Calculated properties

At the DD-PBE0 on HSE06 geometries level, N on O's site next to Si on Ga's site in InGaZnO4 in P2/m (Ga and Zn ordered in rows, charge +1, spin 1/2, on the O site with 2 Ga and 2 Zn at a mean 2.03 Å, about C1 symmetry, nucleus: O with 1 Ga at 1.85 Å and 2 Zn at 1.95 to 1.96 Å, 2.67 Å from the atom with the most spin) shows an isotropic ¹⁷O hyperfine constant A_iso of -30.6 MHz, a uniaxial hyperfine constant b of the oxygen-17 nucleus (A∥ = a + 2b) of -10.8 MHz, a ¹⁷O quadrupolar coupling constant CQ of 3.41 MHz and an integrated spin magnetization in the atom's Voronoi volume of 0.061 electrons.
At the r2SCAN on HSE06 geometries level, interstitial Ir in alpha-quartz SiO2 in P3221 (charge +1, spin 1, about C2 symmetry, nucleus: O with 2 Si at 1.61 Å, 3.45 Å from the atom with the most spin, mean of 2 alike) (remark: in a test radical the isotropic part was over 25% off the all-electron value) shows an isotropic ¹⁷O hyperfine constant A_iso of -1.32 MHz and a uniaxial hyperfine constant b of the oxygen-17 nucleus (A∥ = a + 2b) of -0.60 MHz.
At the PBEsol on HSE06 geometries level, Ni on Hf's site in monoclinic HfO2 in P21/c (charge -1, spin 1/2, about C1 symmetry, nucleus: O with 3 Hf at 2.13 to 2.30 Å and 1 Ni at 2.22 Å, 2.22 Å from the atom with the most spin) (remark: the ground state is unsure) shows an isotropic ¹⁷O hyperfine constant A_iso of -9.88 MHz, a uniaxial hyperfine constant b of the oxygen-17 nucleus (A∥ = a + 2b) of 1.14 MHz, a ¹⁷O quadrupolar coupling constant CQ of -2.69 MHz and an integrated spin magnetization in the atom's Voronoi volume of 0.006 electrons.
At the DD-PBE0 on HSE06 geometries level, the H-vacancy pair (H_i–V_O) in α-aluminum(III) oxide in R-3c, rhombohedral (charge 0, spin 1/2, about C1 symmetry, nucleus: O with 4 Al at 1.82 to 2.00 Å, 4.52 Å from the atom with the most spin) (remark: this charge is never the stable one) shows an isotropic ¹⁷O hyperfine constant A_iso of -43.2 MHz, a uniaxial hyperfine constant b of the oxygen-17 nucleus (A∥ = a + 2b) of -4.17 MHz, a ¹⁷O quadrupolar coupling constant CQ of 2.10 MHz and an integrated spin magnetization in the atom's Voronoi volume of 0.029 electrons.
At the r2SCAN on HSE06 geometries level, an Al atom occupying a Ti lattice site in rutile titanium(IV) oxide in P42/mnm, tetragonal (charge +1, spin 1, about Cs symmetry, nucleus: O with 2 Ti at 1.87 to 2.06 Å and 1 Al at 1.92 Å, 2.66 Å from the atom with the most spin) (remark: in a test radical the isotropic part was over 25% off the all-electron value) shows an isotropic ¹⁷O hyperfine constant A_iso of -8.24 MHz and a uniaxial hyperfine constant b of the oxygen-17 nucleus (A∥ = a + 2b) of 3.30 MHz.
At the DD-PBE0 on HSE06 geometries level, interstitial N in zincite (zinc monoxide) (charge +1, spin 1, about Cs symmetry, nucleus: O with 4 Zn at 1.92 to 1.98 Å, 2.95 Å from the atom with the most spin, mean of 2 alike) shows an isotropic ¹⁷O hyperfine constant A_iso of -5.00 MHz, a uniaxial hyperfine constant b of the oxygen-17 nucleus (A∥ = a + 2b) of -2.19 MHz, a ¹⁷O quadrupolar coupling constant CQ of -0.97 MHz and an integrated spin magnetization in the atom's Voronoi volume of 0.024 electrons.